DFT results

2×1-reconstructed Si(001), otherwise H-terminated, reaction Si2H5* + H* → SiH2* + SiH4(g) (elimination from an adsorbed fragment; the group's SiH3 leaves with the other site's H, and its Si atom bonds to that site) at the two atoms of one dimer (Si-Si2H5 and Si-H), in-plane supercell area 2.36 nm² / r2SCAN+rVV10 / d_Si-Si (new bond, final state) 2.32 Å